{"formula": "monoclinic ZrO2", "sg": "P21/c", "case": "Te on O's site, on the O site with 3 Zr neighbours at a mean 2.09 Å, net spin 0 μB at charge +8 and 1 μB at charge +7", "xc": "DD-r²SCAN", "remark": "it has rearranged away from the named sites; one charge is never the lowest (negative U); an unsure charge correction; one vibration describes it poorly; other motions may carry the capture; such barriers missed their lab check, and real ones can be far lower", "non-radiative electron-capture barrier by Marcus theory, starting from charge state +8 [eV]": 0.25}
{"formula": "gas-phase ion-pair formation e⁻ + BBr3(SMe2) → BBr3⁻ + Me2S⁺ + e⁻", "xc": "B2GP-PLYP-D3(BJ)//ωB97X-D3(BJ)", "remark": "not checked against measurements", "reaction threshold energy from thermochemistry at 0 K [eV]": 8.53}
{"formula": "clean NiAl(110) surface", "case": "reacted N2O (split into N2 (on Ni) and O (on Al and Ni)), θ = 1.08 nm⁻²", "xc": "r²SCAN on r²SCAN+rVV10 geometries", "remark": "other products may be lower", "electron work function (EWF) with adsorbate [eV]": 4.85}
{"formula": "post-reactive complex for NbCl5 + Al(CH3)3 → Nb(CH3)Cl4 + Al(CH3)2Cl (ligand exchange, gas phase)", "case": "calculated as a singlet", "xc": "ωB97X-D3(BJ)", "Al-Cl bond distance (bond that forms during the reaction) [Å]": 2.28, "Al-Cl MBO (bond formed on reaction)": 0.61}